At the r2SCAN level, a rhodium-for-zirconium substitution (Rh_Zr) in ferroelectric orthorhombic zirconium(IV) oxide shows a distance from the Rh atom to its nearest neighbour, O (charge +3) of 1.86 Å, a displacement of the Rh atom from the lattice site (charge +3) of 0.12 Å, a distance from the Rh atom to its nearest neighbour, O (charge +2) of 1.86 Å, a displacement of the Rh atom from the lattice site (charge +2) of 0.34 Å, a distance from the Rh atom to its nearest neighbour, O (charge -1) of 2.02 Å and a displacement of the Rh atom from the lattice site (charge -1) of 0.36 Å.

According to r2SCAN, Rh on Y's site in cubic Y2O3 (Ia-3) (on the 8a site with 6 O neighbours at a mean 2.28 Å) (remark: this charge state isn't settled) has a distance from the Rh atom to its nearest neighbour, O (charge -3) of 2.04 Å, a displacement of the Rh atom from the lattice site (charge -3) of 1.25 Å, a distance from the Rh atom to its nearest neighbour, O (charge -4) of 2.08 Å and a displacement of the Rh atom from the lattice site (charge -4) of 1.37 Å.

According to DD-RSH-CAM, a rhodium-for-tin substitution (Rh_Sn) in rutile tin(IV) oxide (P42/mnm, No. 136) (remark: this charge state isn't settled) has a distance from the Rh atom to its nearest neighbour, O (charge +3) of 1.90 Å and a displacement of the Rh atom from the lattice site (charge +3) of 0.13 Å.

At the r2SCAN level, a rhodium-for-zinc substitution (Rh_Zn) in wurtzite zinc monoxide (remark: this charge state isn't settled) shows a distance from the Rh atom to its nearest neighbour, O (charge +1) of 1.98 Å and a displacement of the Rh atom from the lattice site (charge +1) of 0.28 Å.

At the HSE06 level, a rhodium-for-silicon substitution (Rh_Si) in disilicon dinitride oxide (Si2ON2) (Cmc21, No. 36) shows a distance from the Rh atom to its nearest neighbour, O (charge -2) of 1.99 Å, a displacement of the Rh atom from the lattice site (charge -2) of 0.50 Å, a distance from the Rh atom to its nearest neighbour, N (charge -3) of 2.03 Å, a displacement of the Rh atom from the lattice site (charge -3) of 0.67 Å, a distance from the Rh atom to its nearest neighbour, N (charge -4) of 2.08 Å and a displacement of the Rh atom from the lattice site (charge -4) of 0.73 Å.

At the HSE06 level, a rhodium-for-titanium substitution (Rh_Ti) in tetragonal barium metatitanate (P4mm, No. 99) (remark: the perfect host is probably unstable at 0 K) shows a distance from the Rh atom to its nearest neighbour, O (charge +3) of 1.84 Å, a displacement of the Rh atom from the lattice site (charge +3) of 0.13 Å, a distance from the Rh atom to its nearest neighbour, O (charge +2) of 1.85 Å, a displacement of the Rh atom from the lattice site (charge +2) of 0.13 Å, a distance from the Rh atom to its nearest neighbour, O (charge +1) of 1.87 Å and a displacement of the Rh atom from the lattice site (charge +1) of 0.14 Å.

At the HSE06 level, Rh on La's site in hexagonal La2O3 (P-3m1) shows a distance from the Rh atom to its nearest neighbour, O (charge -4) of 2.06 Å and a displacement of the Rh atom from the lattice site (charge -4) of 1.33 Å.